First-principles data

compound & system & method & remark & BE of occupied level 16 (levels counted from the highest, degeneracies grouped) [eV] & BE of occupied level 17 (levels counted from the highest, degeneracies grouped) [eV] & BE of occupied level 18 (levels counted from the highest, degeneracies grouped) [eV] & BE of occupied level 19 (levels counted from the highest, degeneracies grouped) [eV] & BE of occupied level 20 (levels counted from the highest, degeneracies grouped) [eV] & BE of occupied level 21 (levels counted from the highest, degeneracies grouped) [eV] \\
\hline
gaseous BCl2(OiPr) & name: dichloro(isopropoxy)borane & G0W0@ωB97X-D3(BJ)//ωB97X-D3(BJ) & not checked against measurements & 20.5 & 23.0 & 25.4 & 25.4 & 26.1 & 32.5 \\